gaseous GaH3(NMe3), name: trihydrido(trimethylamine)gallium; binary-encounter-Bethe (BEB) theory on Hartree-Fock orbitals with an ωB97M-V threshold (remark: not checked against measurements); ⟨σ_ion v⟩ for Maxwellian electrons at kT_e = 2 eV: 3.9e-16 m³/s; ⟨σ_ion v⟩ for Maxwellian electrons at kT_e = 3 eV: 3e-15 m³/s; ⟨σ_ion v⟩ for Maxwellian electrons at kT_e = 5 eV: 1.9e-14 m³/s; ⟨σ_ion v⟩ for Maxwellian electrons at kT_e = 10 eV: 9.8e-14 m³/s
amorphous In-Ga-Zn oxide (In:Ga:Zn = 1:2:1), O atom (of a hydroxyl; neighbours Ga at 2.15 Å (which has 5 O), In at 2.19 Å (6 O), In at 2.27 Å (3 O); H at 0.969 Å; 0.97 Å from the defect) at interstitial H (charge -1; as a hydroxyl; nearest metals In at 2.6 Å, Ga at 2.6 Å, In at 2.6 Å, Ga at 2.9 Å and Ga at 3.3 Å); LAK ΔSCF on r2SCAN geometries (remark: a learned potential made the glass; metals trap two of the electrons, and in HSE06 such forms are almost never as stable as charge +1; includes a lasting rearrangement of the glass; without the cell's charged background, about 0.2 eV higher per unit of positive charge); XPS chemical shift ΔEb of the O 1s level relative to its mean in the defect-free film: 1.58 eV
rearranged NH₂/NH-functionalized a-Si₃N₄ surface, one impact of a neutral 25 eV Ar atom, incident along the normal, on a line that passes 1.12 Å from N 4.2 Å below the top and 0.41 Å from Si 5.2 Å below the top, slab at 0 K, at the moment of the greatest force on the projectile; r2SCAN molecular dynamics (remark: the total energy wasn't well conserved; one trajectory, not a mean; a learned potential made the glass); projectile KE: 13.27 eV
amorphous In-Ga-Zn oxide (In:Ga:Zn = 4:1:1), O atom (bonded to 3 In; 3.77 Å from the defect) at interstitial H (charge -1; as H on metal; nearest metals In at 1.9 Å, In at 2.1 Å, In at 2.9 Å, In at 3.0 Å and Zn at 3.4 Å); r2SCAN (remark: not checked against measurements; a learned potential made the glass; usually not the lowest form at this charge; without the cell's charged background, about 0.2 eV higher per unit of positive charge; with the core hole its sign may differ); O 1s binding energy shift in the initial-state approximation, relative to the O mean in the pristine film: -0.53 eV; initial-state O 1s core-level shift (CLS) from the same atom's binding energy in the pristine structure: 0.10 eV
transfer of the cyclo-C(CH₂CH₂)CHCHCHCHCH ligand from the Ru adatom of Ru(cyclo-C(CH₂CH₂)CHCHCHCHCH)* to the Ru(10-15) surface; harmonic transition-state theory on optB88-vdW//rev-vdW-DF2 (remark: the same calculation in rev-vdW-DF2 missed its lab check on barriers; the barrier may be too low, as DFT didn't follow the whole path); log10 k_fwd (s⁻¹) at 200 °C: 1.9; log10 k_fwd (s⁻¹) at 300 °C: 3.8; log10 k_fwd (s⁻¹) at 400 °C: 5.1; log10(k_rev/s⁻¹) at 300 °C, per site at unit coverages: 5.7
gas-phase reaction SiF3Cl → SiF2Cl + F; PBE0-D3(BJ); Si-F bond distance to the departing ligand in the reactant complex: 1.566 Å; Σ(Wiberg-Mayer bond orders) to the leaving ligand: 0.69; relaxed stretching force constant of the bond being broken: 611 N/m; net charge on the dissociating ligand in the undissociated reactant from Bader analysis: -0.84 e; De to unrelaxed fragments: 653 kJ/mol
aqueous cleavage of the Si-Si bond of Si(OSiH3)(SiH3)2-SiH3 (a cluster model of silicon under its native oxide) by water, associative route in pure H₂O, 3 explicit waters in addition to the reactants; ωB97M-V/C-PCM//B3LYP-D4 (remark: this method missed its lab check; the change with temperature is unreliable; a lower path may exist); log10 of the reaction rate per bond in 1/s from the Eyring equation for pure water at 80 °C: -6.6; log10 of the reaction rate per bond in 1/s from the Eyring equation for pure water at 160 °C: -4.6
the reaction RhH(PF3)4* → RhH(PF3)3* + PF3* on Rh(111) precovered with 5.1 P per nm², 1.57 nm² cell; r2SCAN+rVV10//rev-vdW-DF2 (remark: the same calculation in rev-vdW-DF2 missed its lab check on clean surfaces' barriers; the surface itself rearranges; the slab's lower magnetic state isn't used); activation barrier for the back reaction starting from separately adsorbed products: 3.08 eV
an isolated pair of neutral Mg and Pd atoms, lowest electronic state found, relative to the separate atoms; scalar-relativistic PBE0 (remark: not checked against measurements); pair interaction energy at an interatomic distance of 0.5 Å: 1062.4 eV; pair interaction energy at an interatomic distance of 0.6 Å: 602.7 eV; pair interaction energy at an interatomic distance of 0.7 Å: 362.2 eV; pair interaction energy at an interatomic distance of 0.8 Å: 227.2 eV; pair interaction energy at an interatomic distance of 0.9 Å: 145.5 eV; pair interaction energy at an interatomic distance of 1 Å: 93.28 eV
Co + Au system (two neutral atoms in free space), energies in the center-of-mass system, collision at zero impact parameter, lowest state found; scalar-relativistic MP2 (remark: not checked against measurements); apsis of the collision at 30 eV: 1.366 Å; apsis of the collision at 100 eV: 1.102 Å
BaRu₃Sn₆ (Cmcm), relaxed using the r2SCAN functional, c the shortest axis and b the longest; r2SCAN; ballistic conductance per unit area across the (001) plane: 0.308 ×10¹⁵ S/m²; ballistic conductance per unit area across the (100) plane: 0.186 ×10¹⁵ S/m²; ballistic conductance per unit area across the (010) plane: 0.0554 ×10¹⁵ S/m²; ballistic conductance per unit area across the (110) plane: 0.179 ×10¹⁵ S/m²; ballistic conductance per unit area across the (101) plane: 0.290 ×10¹⁵ S/m²; ballistic conductance per unit area across the (011) plane: 0.303 ×10¹⁵ S/m²
single substitutional Ag impurity in the surface plane of Nb(110); rev-vdW-DF2 (remark: this method missed its lab check on pure metals); reaction energy ΔE for host + Ag(s) → Ag-substituted host + Nb(s): -0.10 eV; segregation energy relative to the equivalent site 4.6 Å below the surface (negative if this site is favored): -0.57 eV
amorphous In-Ga-Zn oxide (In:Ga:Zn = 2:1:1), O atom (bonded to 3 In and 1 Zn at 2.08 to 2.45 Å), defect-free, quenched sample 6; r2SCAN (remark: such values missed their lab check; a learned potential made the glass); ¹⁷O quadrupolar coupling constant C_Q: 4.43 MHz; asymmetry ηQ of the quadrupole coupling tensor: 0.57
chain-C6 adsorbed on Co/Si-terminated CoSi(100), chain-C6: a chain of bare carbon atoms; rev-vdW-DF2; total net Bader charge summed over the adsorbate atoms: -1.79 e; adsorption-induced work function change at a coverage of one adsorbate per 1.17 nm²: 0.27 eV; highest harmonic wavenumber of the adsorbate: 1931 cm⁻¹
P + Pd system (two neutral atoms in free space), classical trajectories on the repulsive branch of the lowest potential curve found, at the stated c.m. energy; scalar-relativistic r2SCAN (remark: not checked against measurements); momentum-transport cross section for collisions at 100 eV: 3.60 Å²; momentum-transport cross section for collisions at 300 eV: 2.30 Å²; momentum-transport cross section for collisions at 1000 eV: 1.19 Å²; momentum-transport cross section for collisions at 3000 eV: 0.575 Å²
bare, unpassivated NiSi(010) (space group No. 62, Pnma setting, b shortest), intact adsorbed CO2, surface coverage 0.89 nm⁻²; r2SCAN on r2SCAN+rVV10 geometries (remark: the thin slab distorts; the surface is metastable, as it has a lower form); WF after adsorption: 5.41 eV